Computed values

Compound	Space group	System	Functional	Remark	Result
the aqueous cleavage of the Si-Ge bond of Si(OSiH3)2(GeH3)-GeH3 (a cluster model of SiGe under its native oxide) by F⁻	-	3 further explicit waters, etchant at 1 mol/L, an alternative to the lowest path found, associative path	ωB97M-V/C-PCM//B3LYP-D4	this method missed its lab check; ωB97M-V's barriers for Ge and SiGe are far above those from measured etch rates	Gibbs energy of activation at 25 °C taken as the largest increase from the reactants or any preceding minimum 50.3 kJ/mol
theta-CuAl2	I4/mcm	Ru on Cu's site	RPBE	not checked against measurements	relaxation volume 2.9 Å^3; biaxial strain coefficient of the formation energy, (001) plane, tensile strain positive -30 meV/%; dE_f/dε (uniaxial stress ∥ [100], tensile ε > 0) -10 meV/%